Simulation summary

Ag3SnF7 (space group Cm) by r2SCAN shifted to the HSE06 gap -> n(589 nm) nearly ⊥ bc 1.68, refractive index n along [010] at λ = 589 nm 1.69, index of refraction at 589 nm for light polarized 5° from the c-axis 1.69
CaMgB6O8(OH)6·3H2O (space group P2/c) by r2SCAN shifted to the HSE06 gap -> index of refraction at 589 nm for light polarized 35° from the c-axis 1.52, refractive index n along [010] at λ = 589 nm 1.54, principal refractive index at 589 nm (22° from a) 1.57; vs measured: refractive index 1.53 (hydroboracite, at 589 nm, anisotropic crystal)
Cs3SrHg2F9 (space group P-3m1) by r2SCAN shifted to the HSE06 gap -> RI at 589 nm (polarization ⊥ c) 1.61, n (E ∥ c, λ = 589 nm) 1.60
TbVO2(SeO3)2 (space group P21/m) by r2SCAN shifted to the HSE06 gap -> index of refraction at 589 nm for light polarized 32° from the c-axis 2.11, principal refractive index at 589 nm (33° from a) 2.13, refractive index n along [010] at λ = 589 nm 2.52
Tl2SrFeBr6 (space group P-1) by r2SCAN+U+rVV10 shifted to the HSE06 gap -> principal refractive index at 589 nm (29° from a) 2.03, index of refraction at 589 nm for light polarized 6° from the c-axis 2.04, refractive index at 589 nm for light polarized at 50° to b 2.06
HfO2 (space group C2/m) by r2SCAN shifted to the HSE06 gap -> n(589 nm) nearly ⊥ bc 1.89, index of refraction at 589 nm for light polarized 4° from the c-axis 1.94, refractive index n along [010] at λ = 589 nm 1.95; vs measured: HfO2 (phase not stated): refractive index 1.95 (infrared)
Ba2RuO5(OH) (space group Cm) by r2SCAN shifted to the HSE06 gap -> principal refractive index at 589 nm (5° from a) 2.22, refractive index n along [010] at λ = 589 nm 2.57, n(589 nm) nearly ⊥ ab 2.58
Na6Po2O (space group P-3m1) by r2SCAN shifted to the HSE06 gap + spin-orbit coupling -> RI at 589 nm (polarization ⊥ c) 2.51, n (E ∥ c, λ = 589 nm) 2.58
Ca2AlNbO6 (space group C2/m) by r2SCAN shifted to the HSE06 gap -> refractive index n along [010] at λ = 589 nm 2.07, principal refractive index at 589 nm (11° from a) 2.08, index of refraction at 589 nm for light polarized 24° from the c-axis 2.09
FrSb(PO4)2 (space group P-3) by r2SCAN shifted to the HSE06 gap -> RI at 589 nm (polarization ⊥ c) 1.63, n (E ∥ c, λ = 589 nm) 1.68
SrCu2F8 (space group I-4) by r2SCAN shifted to the HSE06 gap -> RI at 589 nm (polarization ⊥ c) 1.79, n (E ∥ c, λ = 589 nm) 1.55
CoSbO2Br (space group P21/m) by r2SCAN+U+rVV10 shifted to the HSE06 gap -> principal refractive index at 589 nm (28° from a) 2.22, refractive index n along [010] at λ = 589 nm 2.28, index of refraction at 589 nm for light polarized 15° from the c-axis 2.39